Calculated properties

Crystal, System, Method, Remark, Core-level Al 2p binding-energy shift (relative to the mean line inside the electrode without the defect) [eV]
Ti₃AlC(001)/a-HfO₂/Ti₃AlC(001) MIM structure, Al atom (bonded to 1 O at 1.90 Å and 7 Ti at 2.61 to 3.11 Å; 3.2 Å from the defect's centre; in the electrode's outer plane) at Al on Hf's site (2.9 Å into the amorphous HfO2 from the electrode's outer plane) in a stack, LAK ΔSCF on r2SCAN geometries, atoms' shifts narrowly missed their lab check; one small model of the interface; includes a wider rearrangement of the stack; the stack's own moments are left out; the frozen core made Al's shifts 12% off in test molecules, 0.34